Calculated properties

β-Si3N4(0001) surface with 6.0 NH2/nm² and 6.0 NH/nm², reaction N-H* + CoCp(CO)2 → N-Co(CO)2* + CpH (first ligand exchange), slab model with a 1.50 nm² lateral cell by transition-state theory on r2SCAN+rVV10 (remark: this method missed its lab check on barriers; the products lie above the transition state) -> log10 of the rate constant of crossing the barrier in s⁻¹ (from the adsorbed state, 100 °C) -14.8, log10 of the rate constant of crossing the barrier in s⁻¹ (from the adsorbed state, 200 °C) -9.0, log10 of the rate constant of crossing the barrier in s⁻¹ (from the adsorbed state, 300 °C) -5.3, log10 of the rate constant of crossing the barrier in s⁻¹ (from the adsorbed state, 400 °C) -2.6